{"compound": "RuAl (CsCl prototype), Σ3 (111)[1-10] symmetric tilt grain boundary, S on Al site", "system": "Γ = 1/0.62 atoms/nm²", "method": "PBEsol", "remark": "not checked against measurements", "segregation energy from a substitutional site in bulk RuAl (negative if bound) (most stable site) [eV]": -0.44}